Relaxed structures from a DFT study of Sc on Si's site next to Si on C's site in SiC (P63mc)

They can include metastable forms and reference structures, such as a clean host or a free molecule. Learned potentials proposed many of the starting structures, and made any amorphous part.

A periodic cell (C199ScSi200, charge +3), relaxed in r2SCAN:
400
Lattice="15.3893 0 0 -7.6947 13.3275 0 0 0 20.1545" pbc="T T T"
Si 3.077 0.001 0.006
Si 6.161 0 0.007
Si 9.239 0 0.003
Si 12.309 0.001 -0.002
Si 15.386 0 0.002
Si 1.537 2.669 0.002
Si 4.617 2.669 0.003
Si 7.698 2.67 0.004
Si 10.771 2.667 -0.001
Si 13.846 2.668 0.001
Si -0.002 5.333 -0.002
Si 9.232 5.332 -0.002
Si 12.31 5.331 -0.001
Si -1.536 7.992 0.003
Si 10.77 7.992 0.004
Si -3.076 10.658 0.007
Si 0.006 10.659 0.001
Si 9.23 10.66 0.003
C 3.077 0.001 1.897
C 6.157 -0.001 1.897
C 9.237 0 1.889
C 12.309 0.001 1.887
C 15.387 0 1.893
C 1.538 2.668 1.893
C 4.615 2.668 1.894
C 7.696 2.669 1.891
C 10.771 2.667 1.889
C 13.847 2.668 1.889
C -3.08 5.332 1.889
C -0.002 5.333 1.887
C 3.077 5.334 1.884
C 6.156 5.333 1.886
C 9.232 5.332 1.888
C -1.538 7.994 1.889
C 1.54 7.996 1.886
C 4.617 7.997 1.885
C 7.693 7.995 1.886
C 10.77 7.994 1.891
C -3.077 10.662 1.897
C 0.005 10.659 1.887
C 3.079 10.662 1.886
C 6.153 10.661 1.884
C 9.231 10.662 1.894
Si -0.007 1.781 2.508
Si 3.076 1.779 2.51
Si 6.16 1.781 2.51
Si 9.235 1.778 2.515
Si 12.308 1.778 2.515
Si -1.541 4.445 2.515
Si 7.694 4.446 2.515
Si 10.771 4.444 2.516
Si 1.538 4.451 2.507
Si 4.617 4.451 2.508
Si -3.078 7.107 2.515
Si 0.002 7.108 2.514
Si 3.078 7.11 2.512
Si 6.154 7.109 2.513
Si 9.231 7.107 2.515
Si -4.618 9.768 2.51
Si -1.532 9.769 2.508
Si 1.543 9.771 2.512
Si 4.615 9.772 2.512
Si 7.688 9.77 2.508
Si -6.158 12.439 2.51
Si -3.079 12.44 2.512
Si 0.008 12.435 2.508
Si 3.079 12.437 2.514
Si 6.148 12.436 2.507
C -0.007 1.781 4.406
C 3.075 1.779 4.425
C 6.158 1.78 4.407
C 9.233 1.777 4.413
C 12.308 1.778 4.413
C -1.541 4.445 4.413
C 7.693 4.445 4.414
C 10.77 4.444 4.414
C 1.538 4.454 4.403
C 4.616 4.452 4.404
C -3.078 7.109 4.413
C 0.002 7.109 4.411
C 3.079 7.11 4.41
C 6.154 7.109 4.412
C 9.231 7.108 4.414
C -4.618 9.77 4.407
C -1.529 9.769 4.402
C 1.544 9.771 4.41
C 4.615 9.772 4.41
C 7.686 9.77 4.404
C -6.159 12.44 4.425
C -3.081 12.441 4.427
C 0.009 12.433 4.402
C 3.078 12.437 4.411
C 6.146 12.435 4.403
Si 3.072 0.003 4.997
Si 6.177 -0.001 4.997
Si 9.239 0 5.026
Si 12.304 0.001 5.028
Si 15.365 0.001 5
Si 1.526 2.686 5
Si 4.625 2.684 5.001
Si 7.7 2.67 5.028
Si 10.77 2.668 5.033
Si 13.841 2.671 5.029
Si -0.005 5.337 5.028
Si 3.077 5.339 5.025
Si 6.157 5.336 5.029
Si 9.233 5.332 5.034
Si 12.308 5.332 5.033
Si -1.536 7.992 5.026
Si 1.541 7.996 5.031
Si 4.616 7.997 5.031
Si 7.691 7.993 5.029
Si 10.771 7.99 5.028
Si -3.066 10.644 4.997
Si 9.221 10.646 5.001
Si 0.01 10.656 5.021
Si 3.079 10.66 5.031
Si 6.149 10.659 5.025
C 12.301 -0.001 6.922
C 1.522 2.707 6.892
C 4.624 2.698 6.894
C 7.695 2.668 6.924
C 10.768 2.667 6.926
C 13.842 2.67 6.924
C -0.004 5.34 6.922
C 3.076 5.334 6.92
C 6.155 5.338 6.924
C 9.23 5.333 6.928
C 12.308 5.334 6.926
C -1.533 7.992 6.921
C 1.542 7.996 6.923
C 4.616 7.997 6.924
C 7.689 7.994 6.924
C 10.771 7.995 6.924
C -3.049 10.636 6.887
C 9.209 10.64 6.894
C 0.01 10.656 6.915
C 3.08 10.66 6.923
C 6.152 10.662 6.92
C -1.502 13.316 6.887
C 1.546 13.325 6.921
C 7.651 13.322 6.892
C 3.068 0.005 7.009
Si 7.725 0.895 7.542
Si 1.383 0.979 7.456
Si 4.752 0.961 7.451
Si 3.074 3.571 7.54
Si 6.171 3.574 7.55
Si -3.068 8.856 7.542
Si 9.223 8.862 7.55
Si -4.612 11.398 7.451
Si -1.516 11.537 7.524
Si 7.678 11.546 7.54
Si 10.771 0.892 7.553
Si 13.815 0.898 7.552
Si -0.026 3.58 7.552
Si 9.235 3.559 7.557
Si 12.301 3.56 7.556
Si -1.543 6.219 7.553
Si 1.536 6.224 7.553
Si 4.616 6.225 7.553
Si 7.693 6.22 7.556
Si 10.769 6.216 7.557
Si 0.007 8.879 7.55
Si 3.079 8.885 7.554
Si 6.151 8.883 7.553
Si 1.548 11.548 7.55
Si 4.612 11.551 7.553
Si 3.033 0.026 8.914
C 1.51 0.905 9.396
C 4.646 0.888 9.351
C 7.704 0.89 9.446
C 13.848 0.892 9.45
C 3.072 3.549 9.439
C -0.004 3.554 9.45
C -3.074 8.876 9.446
C 0.004 8.878 9.449
C -4.602 11.526 9.351
C -1.516 11.537 9.423
C 1.547 11.55 9.449
C 7.696 11.559 9.44
C 10.773 0.893 9.45
C 6.145 3.548 9.452
C 9.225 3.556 9.455
C 12.303 3.559 9.452
C -1.542 6.217 9.45
C 1.537 6.216 9.45
C 4.613 6.218 9.451
C 7.689 6.223 9.455
C 10.766 6.226 9.455
C 3.079 8.884 9.451
C 6.155 8.889 9.451
C 9.234 8.897 9.452
C 4.619 11.554 9.45
Si 4.602 2.671 10.05
Si -3.027 10.631 10.036
Si 9.222 10.672 10.05
Si -1.487 13.299 10.036
Si 12.305 0.001 10.077
Si 1.535 2.684 10.072
Si 7.692 2.669 10.08
Si 10.766 2.67 10.078
Si 13.838 2.673 10.077
Si -0.004 5.336 10.077
Si 3.075 5.337 10.073
Si 6.149 5.334 10.075
Si 9.227 5.335 10.08
Si 12.305 5.335 10.078
Si -1.528 7.986 10.076
Si 1.545 7.992 10.076
Si 4.616 7.997 10.075
Si 7.689 8.001 10.075
Si 10.768 7.997 10.08
Si 0.027 10.646 10.07
Si 3.085 10.659 10.076
Si 6.149 10.662 10.073
Si 1.553 13.324 10.076
Si 7.676 13.322 10.072
Sc -4.075 13.015 11.106
C 4.57 2.574 11.948
C -6.1 10.749 11.948
C 9.234 0.002 11.964
C 12.299 0.008 11.965
C 15.355 0.032 11.964
C 1.494 2.679 11.964
C 7.674 2.657 11.968
C 10.756 2.671 11.966
C 13.823 2.681 11.964
C -0.013 5.338 11.965
C 3.069 5.319 11.962
C 6.143 5.314 11.964
C 9.223 5.337 11.967
C 12.298 5.342 11.966
C -4.62 8.019 11.968
C -1.541 7.995 11.964
C 1.542 7.991 11.965
C 4.618 7.996 11.963
C 7.703 8.016 11.964
C -3.067 10.682 11.953
C 0.011 10.656 11.961
C 3.084 10.662 11.965
C 6.161 10.676 11.962
C -1.551 13.308 11.953
Si -0.048 1.805 12.608
Si 6.15 1.76 12.616
Si 9.227 1.779 12.603
Si 12.292 1.786 12.602
Si 4.593 4.43 12.603
Si 7.689 4.44 12.603
Si 10.763 4.448 12.601
Si -1.556 4.456 12.602
Si 1.518 4.462 12.606
Si -3.083 7.113 12.603
Si 0.001 7.11 12.603
Si 3.08 7.106 12.6
Si 6.15 7.111 12.602
Si 9.233 7.115 12.603
Si -4.605 9.787 12.616
Si -1.513 9.757 12.597
Si 1.553 9.766 12.601
Si 4.62 9.773 12.6
Si 7.694 9.801 12.603
Si 0.027 12.425 12.597
Si 3.077 12.437 12.603
Si 6.129 12.447 12.606
Si 2.97 1.813 12.693
Si -6.242 12.515 12.693
Si -2.848 12.307 12.91
C -0.011 1.784 14.499
C 3.064 1.774 14.539
C 6.15 1.762 14.506
C 9.23 1.777 14.494
C 12.305 1.781 14.494
C -1.545 4.447 14.494
C 1.534 4.439 14.495
C 4.612 4.428 14.488
C 7.692 4.44 14.493
C 10.768 4.445 14.493
C -3.079 7.111 14.494
C 0.002 7.106 14.494
C 3.08 7.103 14.491
C 6.157 7.107 14.49
C 9.235 7.112 14.493
C -4.606 9.786 14.506
C -1.535 9.768 14.494
C 1.543 9.771 14.492
C 4.622 9.774 14.491
C 7.705 9.785 14.488
C 0.007 12.439 14.494
C 3.081 12.439 14.494
C 6.156 12.446 14.495
C -6.16 12.453 14.54
C -3.028 12.411 14.685
Si 9.244 0.003 15.124
Si 12.308 0.006 15.123
Si 15.37 0.017 15.148
Si 1.515 2.674 15.148
Si 4.622 2.664 15.139
Si 7.698 2.667 15.126
Si 10.768 2.67 15.121
Si 13.836 2.674 15.126
Si -0.007 5.331 15.123
Si 3.074 5.328 15.121
Si 6.156 5.329 15.117
Si 9.232 5.332 15.12
Si 12.305 5.333 15.121
Si -4.616 7.993 15.126
Si -1.536 7.986 15.124
Si 1.542 7.993 15.12
Si 4.618 7.996 15.119
Si 7.697 7.997 15.117
Si -6.152 10.658 15.139
Si 0.009 10.657 15.125
Si 3.082 10.661 15.12
Si 6.156 10.667 15.121
Si 3.08 -0.001 15.174
Si 6.206 0.009 15.2
Si -3.06 10.614 15.2
C -0.004 0.005 17.022
C 3.079 -0.001 17.04
C 9.236 0.001 17.009
C 12.312 0.002 17.007
C 1.533 2.666 17.022
C 4.617 2.663 17.017
C 7.695 2.666 17.011
C 10.77 2.667 17.006
C 13.846 2.668 17.01
C -0.002 5.33 17.007
C 3.077 5.328 17.005
C 6.153 5.33 17.002
C 9.231 5.332 17.004
C 12.309 5.332 17.006
C -4.617 7.997 17.011
C -1.539 7.994 17.009
C 1.54 7.995 17.004
C 4.617 7.996 17.003
C 7.695 8 17.002
C -6.153 10.663 17.017
C 0.002 10.661 17.009
C 3.08 10.662 17.004
C 6.158 10.664 17.005
C 6.175 0.006 17.057
C -3.074 10.642 17.057
Si 10.774 0.891 17.639
Si 13.844 0.893 17.646
Si -0.007 3.557 17.646
Si 3.076 3.556 17.644
Si 6.158 3.556 17.643
Si 9.234 3.557 17.639
Si 12.307 3.557 17.64
Si -1.54 6.217 17.639
Si 1.538 6.219 17.637
Si 4.616 6.22 17.635
Si 7.693 6.22 17.634
Si 10.77 6.218 17.639
Si 0.002 8.881 17.639
Si 3.079 8.885 17.636
Si 6.155 8.885 17.635
Si 9.233 8.882 17.643
Si 1.543 11.551 17.639
Si 4.617 11.552 17.637
Si 7.692 11.551 17.645
Si 1.534 0.891 17.658
Si 4.623 0.891 17.662
Si 7.711 0.896 17.663
Si -3.077 8.867 17.663
Si -4.616 11.544 17.662
Si -1.529 11.545 17.662
C 1.537 0.889 19.545
C 4.618 0.889 19.548
C 7.701 0.892 19.548
C 10.773 0.89 19.532
C 13.849 0.89 19.537
C -0.002 3.555 19.537
C 3.077 3.554 19.535
C 6.156 3.554 19.535
C 9.233 3.556 19.532
C 12.309 3.555 19.532
C -1.54 6.218 19.532
C 1.538 6.219 19.529
C 4.616 6.22 19.528
C 7.694 6.22 19.528
C 10.771 6.219 19.532
C -3.078 8.878 19.548
C 0 8.883 19.532
C 3.078 8.885 19.529
C 6.155 8.885 19.528
C 9.233 8.885 19.535
C -4.617 11.549 19.548
C -1.536 11.549 19.547
C 1.54 11.551 19.532
C 4.617 11.552 19.529
C 7.694 11.551 19.535
Si 3.078 5.334 20.15
Si 6.156 5.334 20.151
Si 1.54 7.996 20.151
Si 4.616 7.997 20.15
Si 7.692 7.995 20.151
Si 3.079 10.661 20.151
Si 6.153 10.661 20.15

A periodic cell (C199ScSi200, charge +1), relaxed in r2SCAN:
400
Lattice="15.3893 0 0 -7.6947 13.3275 0 0 0 20.1545" pbc="T T T"
Si 9.237 0.003 0
Si 12.31 0.003 -0.001
Si -1.54 2.667 -0.001
Si 7.696 2.667 0
Si 10.773 2.667 0
Si 9.233 5.329 -0.002
Si 12.311 5.33 -0.001
Si 3.079 10.663 -0.001
C 3.077 0.003 1.881
C 6.16 0.003 1.884
C 9.236 0.003 1.888
C 12.31 0.002 1.888
C 15.386 0.002 1.885
C -1.541 2.667 1.889
C 1.537 2.667 1.887
C 4.616 2.666 1.887
C 7.696 2.668 1.888
C 10.772 2.668 1.889
C -3.079 5.331 1.888
C -0.001 5.331 1.887
C 3.076 5.331 1.886
C 6.154 5.329 1.886
C 9.233 5.331 1.888
C -1.538 7.992 1.879
C 1.539 7.996 1.886
C 4.614 7.995 1.885
C 7.691 7.991 1.879
C 10.771 7.994 1.882
C -3.074 10.663 1.882
C 0.008 10.664 1.878
C 3.079 10.663 1.886
C 6.15 10.663 1.879
C 9.23 10.662 1.882
Si -0.003 1.779 2.515
Si 3.076 1.78 2.51
Si 6.157 1.78 2.514
Si 9.234 1.779 2.518
Si 12.311 1.779 2.518
Si -1.54 4.443 2.517
Si 1.537 4.444 2.515
Si 4.614 4.444 2.514
Si 7.693 4.443 2.516
Si 10.771 4.443 2.517
Si -3.078 7.108 2.509
Si 0.001 7.106 2.511
Si 3.076 7.107 2.515
Si 6.151 7.105 2.511
Si 9.23 7.107 2.509
Si -4.617 9.771 2.495
Si -1.526 9.769 2.49
Si 1.543 9.773 2.511
Si 4.615 9.772 2.512
Si 7.683 9.768 2.494
Si -6.158 12.443 2.503
Si -3.076 12.447 2.499
Si 0.005 12.44 2.509
Si 3.079 12.44 2.516
Si 6.152 12.438 2.511
C -0.004 1.778 4.411
C 3.076 1.784 4.409
C 6.158 1.781 4.41
C 9.234 1.78 4.415
C 12.31 1.779 4.415
C -1.541 4.445 4.415
C 1.535 4.446 4.41
C 4.613 4.445 4.408
C 7.693 4.445 4.413
C 10.771 4.446 4.415
C -3.078 7.112 4.409
C 0.002 7.107 4.409
C 3.075 7.107 4.411
C 6.147 7.103 4.406
C 9.229 7.11 4.408
C -4.615 9.775 4.389
C -1.512 9.765 4.374
C 1.546 9.772 4.407
C 4.614 9.77 4.408
C 7.673 9.761 4.38
C -6.158 12.442 4.401
C -3.074 12.449 4.395
C 0.007 12.44 4.404
C 3.079 12.439 4.411
C 6.151 12.436 4.406
Si -3.042 10.657 4.948
Si 3.077 0.014 5.01
Si 6.167 0.004 5.02
Si 9.239 0.003 5.032
Si 12.31 0.001 5.033
Si 15.38 0 5.024
Si -1.541 2.667 5.037
Si 1.533 2.673 5.03
Si 4.618 2.672 5.029
Si 7.696 2.669 5.036
Si 10.773 2.668 5.037
Si -3.079 5.334 5.033
Si -0.002 5.333 5.034
Si 3.074 5.331 5.034
Si 6.15 5.329 5.032
Si 9.23 5.333 5.033
Si -1.532 7.998 5.014
Si 1.54 7.997 5.031
Si 4.611 7.994 5.031
Si 7.681 7.991 5.017
Si 10.768 7.999 5.013
Si 9.204 10.649 4.964
Si 0.014 10.663 5.018
Si 3.081 10.662 5.03
Si 6.148 10.659 5.023
C 9.185 10.641 6.835
C -3.009 10.654 6.813
C 3.079 0.021 6.942
C 6.177 0.002 6.908
C 9.243 0.004 6.924
C 12.31 0.001 6.924
C -1.541 2.671 6.928
C 1.534 2.677 6.912
C 4.616 2.674 6.911
C 7.696 2.672 6.927
C 10.774 2.673 6.927
C -3.081 5.342 6.926
C -0.007 5.34 6.927
C 3.072 5.331 6.925
C 6.148 5.33 6.922
C 9.23 5.339 6.926
C -1.533 8.005 6.917
C 1.538 7.999 6.924
C 4.609 7.993 6.923
C 7.672 7.987 6.911
C 10.764 8.007 6.917
C 0.02 10.664 6.914
C 3.085 10.661 6.92
C 6.15 10.657 6.919
C 7.68 13.322 6.91
Si -4.607 11.517 7.249
Si -1.543 6.23 7.549
Si 10.768 6.224 7.55
Si -3.07 8.897 7.472
Si 0.009 8.894 7.545
Si 9.195 8.871 7.514
Si -1.5 11.564 7.528
Si 7.681 11.551 7.534
Si 1.49 0.915 7.556
Si 4.667 0.913 7.554
Si 7.714 0.899 7.557
Si 10.778 0.896 7.557
Si 13.842 0.893 7.559
Si -0.005 3.564 7.56
Si 3.075 3.552 7.555
Si 6.154 3.557 7.56
Si 9.235 3.561 7.557
Si 12.311 3.561 7.557
Si 1.536 6.221 7.555
Si 4.609 6.217 7.556
Si 7.681 6.213 7.553
Si 3.076 8.886 7.554
Si 6.139 8.882 7.551
Si 1.561 11.557 7.551
Si 4.616 11.554 7.552
Si -4.481 10.59 9.258
C 1.396 0.959 9.395
C 4.769 0.951 9.398
C 3.074 3.547 9.449
C 9.165 8.832 9.447
C -0.006 8.908 9.45
C -3.204 9.027 9.413
C -1.362 11.608 9.442
C 1.601 11.565 9.45
C 7.639 11.563 9.447
C 7.756 0.914 9.453
C 10.785 0.905 9.453
C 13.817 0.899 9.455
C -0.02 3.594 9.454
C 6.161 3.57 9.454
C 9.242 3.57 9.452
C 12.31 3.576 9.453
C 1.532 6.226 9.452
C 4.606 6.217 9.453
C 7.677 6.206 9.451
C 10.765 6.231 9.451
C -1.569 6.277 9.451
C 3.068 8.887 9.453
C 6.13 8.882 9.452
C 4.614 11.558 9.451
Sc -4.606 13.09 9.904
Si 9.267 0.016 10.082
Si 12.304 0.009 10.082
Si 15.357 0.033 10.078
Si 6.225 0.064 10.08
Si -1.544 2.679 10.076
Si 1.522 2.667 10.07
Si 4.625 2.66 10.072
Si 7.705 2.685 10.077
Si 10.777 2.679 10.078
Si -3.085 5.344 10.082
Si 3.07 5.322 10.076
Si 6.142 5.325 10.081
Si 9.221 5.333 10.08
Si -0.011 5.357 10.08
Si -1.526 8.034 10.096
Si 1.538 7.993 10.081
Si 4.596 7.987 10.08
Si 7.63 7.956 10.087
Si 10.712 7.965 10.108
Si 0.108 10.678 10.088
Si 3.1 10.662 10.082
Si 6.113 10.658 10.084
Si 8.973 10.57 10.246
Si -2.683 10.763 10.331
C 6.171 0.006 11.975
C 9.245 0.004 11.971
C 12.311 0.001 11.97
C -1.542 2.67 11.966
C 1.535 2.659 11.963
C 4.614 2.656 11.965
C 7.699 2.672 11.967
C 10.774 2.673 11.966
C -3.082 5.342 11.967
C -0.006 5.337 11.966
C 3.072 5.325 11.965
C 6.147 5.326 11.969
C 9.23 5.339 11.968
C -4.623 8.008 11.974
C -1.548 8.016 11.972
C 1.536 7.998 11.968
C 4.608 7.992 11.97
C 7.677 7.991 11.977
C 0.023 10.665 11.98
C 3.085 10.662 11.971
C 6.148 10.657 11.976
C 7.689 13.325 11.972
C 9.186 10.642 12.071
C -3.008 10.663 12.112
C -4.614 13.294 12.07
Si -0.002 1.778 12.599
Si 3.074 1.75 12.592
Si 6.158 1.785 12.602
Si 9.237 1.783 12.6
Si 12.312 1.78 12.599
Si -1.542 4.444 12.599
Si 1.536 4.433 12.595
Si 4.609 4.43 12.598
Si 7.689 4.444 12.601
Si 10.77 4.446 12.601
Si -3.081 7.11 12.61
Si 0.003 7.104 12.601
Si 3.073 7.099 12.601
Si 6.139 7.095 12.608
Si 9.218 7.107 12.611
Si -4.616 9.777 12.632
Si 1.557 9.772 12.612
Si 4.611 9.768 12.609
Si 0.015 12.449 12.612
Si 3.083 12.441 12.606
Si 6.152 12.441 12.607
Si -6.158 12.453 12.639
Si -1.483 9.763 12.684
Si 7.653 9.752 12.662
Si -3.07 12.478 12.662
C -0.003 1.775 14.495
C 3.076 1.783 14.501
C 6.157 1.779 14.498
C 9.235 1.779 14.494
C 12.311 1.778 14.494
C -1.542 4.444 14.492
C 1.535 4.441 14.491
C 4.613 4.44 14.493
C 7.694 4.445 14.494
C 10.771 4.446 14.493
C -3.077 7.114 14.498
C -0.002 7.108 14.494
C 3.074 7.104 14.494
C 6.15 7.103 14.5
C 9.231 7.112 14.5
C -4.613 9.778 14.513
C -1.514 9.765 14.546
C 1.546 9.772 14.502
C 4.615 9.77 14.5
C 7.677 9.761 14.534
C -6.169 12.434 14.527
C -3.061 12.443 14.541
C 0.007 12.439 14.505
C 3.08 12.438 14.498
C 6.152 12.436 14.501
Si 3.075 0.006 15.127
Si 6.167 0.006 15.138
Si 9.239 0.004 15.123
Si 12.311 0.002 15.121
Si 15.382 0.001 15.13
Si -1.539 2.665 15.118
Si 1.539 2.664 15.118
Si 4.612 2.664 15.12
Si 7.695 2.667 15.119
Si 10.773 2.667 15.118
Si -3.079 5.33 15.119
Si -0.001 5.327 15.116
Si 3.075 5.326 15.116
Si 6.15 5.325 15.119
Si 9.232 5.33 15.12
Si -4.618 7.997 15.129
Si -1.533 7.988 15.14
Si 1.54 7.994 15.121
Si 4.612 7.993 15.122
Si 7.685 7.987 15.136
Si -3.066 10.665 15.142
Si 0.018 10.666 15.142
Si 3.081 10.663 15.125
Si 6.145 10.662 15.136
Si 9.225 10.662 15.137
C 3.077 0.001 17.015
C 6.162 0.004 17.019
C 9.236 0.003 17.009
C 12.311 0.002 17.008
C 15.385 0.002 17.015
C -1.54 2.667 17.006
C 1.536 2.666 17.007
C 4.617 2.665 17.008
C 7.696 2.667 17.007
C 10.773 2.668 17.006
C -3.079 5.331 17.006
C -0.001 5.33 17.004
C 3.076 5.329 17.005
C 6.154 5.328 17.007
C 9.233 5.331 17.006
C -4.617 7.995 17.011
C -1.538 7.991 17.019
C 1.538 7.995 17.007
C 4.614 7.995 17.008
C 7.692 7.99 17.017
C -3.075 10.66 17.021
C 0.007 10.665 17.021
C 3.079 10.663 17.01
C 6.151 10.663 17.017
C 9.232 10.659 17.018
Si 1.537 0.89 17.639
Si 4.617 0.89 17.64
Si 7.699 0.892 17.642
Si 10.774 0.892 17.638
Si 13.848 0.891 17.64
Si -0.001 3.553 17.636
Si 3.077 3.552 17.636
Si 6.155 3.552 17.637
Si 9.234 3.554 17.637
Si 12.311 3.554 17.636
Si -1.539 6.214 17.64
Si 1.538 6.217 17.636
Si 4.615 6.217 17.636
Si 7.692 6.214 17.64
Si 10.772 6.217 17.638
Si -3.078 8.883 17.643
Si 0.002 8.884 17.641
Si 3.077 8.885 17.638
Si 6.152 8.883 17.64
Si 9.231 8.882 17.642
Si -4.618 11.552 17.642
Si -1.535 11.554 17.644
Si 1.544 11.555 17.643
Si 4.615 11.554 17.641
Si 7.692 11.552 17.641
C 1.537 0.89 19.532
C 4.618 0.889 19.533
C 7.698 0.891 19.534
C 10.773 0.892 19.532
C 13.848 0.891 19.533
C -0.001 3.554 19.531
C 3.077 3.553 19.531
C 6.156 3.553 19.532
C 9.234 3.554 19.531
C 12.311 3.555 19.531
C -1.54 6.216 19.531
C 1.538 6.219 19.53
C 4.615 6.218 19.53
C 7.693 6.215 19.531
C 10.772 6.218 19.531
C -3.078 8.883 19.534
C 0.001 8.885 19.532
C 3.077 8.886 19.531
C 6.153 8.884 19.532
C 9.232 8.883 19.533
C -4.617 11.551 19.533
C -1.536 11.552 19.534
C 1.543 11.554 19.533
C 4.615 11.554 19.532
C 7.692 11.551 19.533
Si 3.077 0.002 20.148
Si -1.538 7.992 20.148
Si 7.692 7.992 20.148
Si 10.771 7.994 20.15
Si -3.077 10.663 20.148
Si 0.005 10.664 20.148
Si 6.152 10.663 20.148
Si 9.231 10.662 20.148
Si -0.003 0.002 20.151
Si 6.159 0.003 20.151
Si 1.537 2.666 20.152
Si 4.616 2.666 20.152
Si -0.001 5.329 20.152
Si 3.076 5.33 20.152
Si 6.154 5.329 20.152
Si 1.539 7.995 20.152
Si 4.615 7.995 20.151
